Simulation summary

| Crystal | Space group | Theory | Bulk modulus B0 [GPa] |
|---|---|---|---|
| tetragonal CaTi2Pt2 | I4/mmm | PBEsol | 125 |